Computed values

Compound; Symmetry; Functional; Result
Ti6Ni16Si7; Fm-3m; r²SCAN+rVV10; magnetization M 0.00 μB per atom
tetragonal Hf₂Ti₂Ag₃; I4/mmm; r2SCAN; "elastic shear modulus 48 GPa; E 127 GPa"
GdMgZn2; Fm-3m; r2SCAN; formation energy from the elements -0.34 eV atom⁻¹
orthorhombic Y₂Co₃; Immm; PBE; "site magnetic moment (max.) 1.36 μ_B; magnetisation μ_0M 0.00 T; magnitude of the spin polarisation P at the Fermi energy 0.0 %; magnetic energy difference ΔE = E_other − E_FM (lowest-energy other order) -2 meV per magnetic atom"